Computed values

a shorted capacitor of wurtzite GaN (0001) between N-ended NbN(111) electrodes, 8 cation planes thick, rock-salt NbN strained to fit the film, abrupt single-domain model | PBEsol on r²SCAN+rVV10 geometries (remark: the same calculation in r2SCAN+rVV10 missed its lab check; includes any change in the interface's bonding) | electron barrier with polarization pointing away from the electrode minus that with it pointing toward the electrode: 0.35 eV
gaseous HfF3(OH), name: trifluoro(hydroxo)hafnium | binary-encounter-Bethe (BEB) theory on Hartree-Fock orbitals with an ωB97M-V threshold (remark: not checked against measurements; Hartree-Fock's electronic state may differ from DFT's) | ⟨σ<sub>ion</sub> v⟩ for Maxwellian electrons at kT_e = 2 eV: 3e-17 m³/s | ⟨σ<sub>ion</sub> v⟩ for Maxwellian electrons at kT_e = 3 eV: 4.2e-16 m³/s | ⟨σ<sub>ion</sub> v⟩ for Maxwellian electrons at kT_e = 5 eV: 4.4e-15 m³/s | ⟨σ<sub>ion</sub> v⟩ for Maxwellian electrons at kT_e = 10 eV: 3.3e-14 m³/s
gaseous MoPhCl5, name: pentachloro(phenyl)molybdenum | B2GP-PLYP-D3(BJ)//ωB97X-D3(BJ) (remark: not checked against measurements) | vertical ionization energy: 9.12 eV | adiabatic IP (cation undergoes rearrangement): 6.71 eV | vertical first electron affinity: 3.76 eV | adiabatic electron affinity (EA_a): 4.11 eV | vertical electron detachment energy of the anion: 4.16 eV
HfNCl<sub>2</sub>* dissociation to HfNCl* + Cl* on the HfN(100) surface exposing both Hf and N | optB88-vdW//rev-vdW-DF2 (remark: this method puts whole depositions too far uphill; the program warned about an electronic state) | energy of reaction with all species adsorbed separately: 0.38 eV
a-SiCN:H with 39 at.% H (modeled as Si<sub>36</sub>N<sub>22</sub>C<sub>28</sub>H<sub>54</sub>), reaction Si-CH3 + CH3OH → Si-OCH3 + CH4 of one molecule with one Si-CH3 bond, at one 1.87 Å bond picked as typical, with the attacked Si bonded to 1 H and 3 C, and the leaving C to 3 H and 1 Si at angles of 105°, 113° and 114° to the bond | rev-vdW-DF2 on r²SCAN+rVV10 geometries (remark: barely checked against measurements; the glass is a bond-switching model; probably about 0.2 eV too low, to judge by coupled cluster on molecules) | energy of the activated complex relative to the free gas and the bare glass: 1.79 eV | reaction barrier measured from the molecule's most stable state beside the bond: 2.42 eV
In-Ga-Zn oxide (amorphous, 1:1:2 metal atomic ratio), Zn atom (bonded to 4 O and 1 H; to 4 O without the defect; 1.93 Å from the defect) at interstitial H (charge -1; as H on metal; nearest metals Ga at 1.6 Å, Zn at 1.9 Å, Zn at 2.3 Å, In at 3.0 Å and Zn at 3.2 Å) | LAK on r²SCAN geometries (remark: such values missed their lab check; a learned potential made the glass; usually not the lowest form at this charge; includes a lasting rearrangement of the glass) | ⁶⁷Zn quadrupolar coupling constant C_Q: -7.5 MHz
germanium-doped zinc blende GaN, 18.8% of cation sites, with vacancy compensation on 6.25% of cation sites, stress-free, one quasi-random Ga36Ge9N48 cell | GGA-PBEsol (remark: not checked against measurements) | energy above the wurtzite phase: 24.7 meV per formula unit
orthorhombic-phase (100) HfO<sub>2</sub> on top of a-SiO<sub>2</sub>, Hf atom (bonded to 7 O at 2.03 to 2.24 Å; 6.3 Å into the orthorhombic HfO2 from the interface) in a stack | HSE06 ΔSCF (remark: atoms' shifts narrowly missed their lab check; one small model of the interface; the frozen core made Hf's shifts 21% too large in test molecules) | Hf 4f core-level shift relative to the mean binding energy inside orthorhombic HfO<sub>2</sub>: 0.08 eV